* Yb2IrIn8 (P4/mmm, tetragonal): DFT (r2SCAN) permittivity at 633 nm (ε1) -12, permittivity at 633 nm (ε2) 27
* Cr2Se3S (P3m1, trigonal): r2SCAN+rVV10 mean Bader basin volume (Cr) 9.8 Å³, mean Bader basin volume (Se) 24.8 Å³, mean Bader basin volume (S) 22.7 Å³
* Zr12TiZn3 (P4/mmm): DFT (r2SCAN) resistivity times mean free path along worst axis 24.0 ×10⁻¹⁶ Ω m²
* LaSbTe (P4/nmm, tetragonal): r2SCAN+rVV10 band centre from the Fermi level (filled shells, Sb 5p) -2.45 eV, electrons per atom (filled shells, Te 5s) 1.7, band centre from the Fermi level (filled shells, Te 5s) -10.44 eV, electrons per atom (filled shells, Te 5p) 4.5, band centre from the Fermi level (filled shells, Te 5p) -2.11 eV
* SrRhPtGa2 (I-4m2, tetragonal): DFT (r2SCAN) permittivity at 633 nm (ε1) -3.5, permittivity at 633 nm (ε2) 22
* ZnGa2Al9 (P4/mmm, tetragonal): DFT (r2SCAN) reflectance (450 nm) 91 %, reflectance (550 nm) 90 %, reflectance (633 nm) 88 %, reflectance (650 nm) 87 %
* Pb2CdPtO6 (Cmmm, orthorhombic): DFT (r2SCAN) field gradient Vzz (Pb) 19.4 ×10²¹ V/m², field gradient's asymmetry (Pb) 0.12, field gradient Vzz (Cd) 11.8 ×10²¹ V/m², field gradient's asymmetry (Cd) 0.04
* RbPdF5 (Imma, orthorhombic): DFT (r2SCAN) electron mass (along a) 0.58 m_e, electron mass (along b) 15 m_e, electron mass (along c) 25 m_e
* TiP2O7 (P2_1/c, monoclinic): DFT (r2SCAN) volume 12.9 Å³/atom
* C7H16NPSi (P2_1/m, monoclinic): r2SCAN+rVV10 electrons per atom (filled shells, C 2p) 3.2, band centre from the valence band top (filled shells, C 2p) -4.83 eV, electrons per atom (filled shells, P 3p) 3.2, band centre from the valence band top (filled shells, P 3p) -1.73 eV
* NbFe4Au (F-43m, cubic): DFT (r2SCAN) mean Bader basin volume (Nb) 14.2 Å³, mean Bader basin volume (Fe) 11.8 Å³, mean Bader basin volume (Au) 19.6 Å³
* Ti2NbV (F-43m, cubic): DFT (r2SCAN) wavelength (dip in reflectance) 560 nm, reflectance (dip in reflectance) 47 %